DFT (PBE) predicts that cubic CaSiO3 perovskite has a G-modulus of 150 GPa and an E of 366 GPa. r2SCAN meta-GGA gives L12 Mn3Ge (Pm-3m) a G-modulus of 68 GPa and an E of 160 GPa. r2SCAN+rVV10 gives PaCl4F (I4/m, tetragonal) a G-modulus of 11 GPa and an E of 27 GPa. r2SCAN+U predicts that Li2VIO7 (P-1, triclinic) has a G-modulus of 38 GPa and an E of 97 GPa. DFT (PBE) gives ErRh3B2 (P6/mmm) a G-modulus of 109.2 GPa and an E of 280 GPa. r2SCAN+rVV10 gives TlAgS (Pnma) a G-modulus of 15 GPa and an E of 40 GPa. r2SCAN meta-GGA predicts that Eu2BiO2 (I4/mmm, tetragonal) has a G-modulus of 24 GPa and an E of 60 GPa. r2SCAN meta-GGA predicts that CaTiN2 (R-3m, rhombohedral) has a G-modulus of 145 GPa and an E of 348 GPa. r2SCAN meta-GGA gives CdSbS2Br (C2/m, monoclinic) a G-modulus of 19 GPa and an E of 48 GPa. r2SCAN meta-GGA gives LuTl (Pm-3m, cubic) a G-modulus of 17 GPa and an E of 48 GPa. DFT (PBE) predicts that Al3CrO6 (R-3, rhombohedral) has a G-modulus of 133.1 GPa and an E of 334 GPa. r2SCAN meta-GGA predicts that ScZrP (Pnma, orthorhombic) has a G-modulus of 60 GPa and an E of 153 GPa.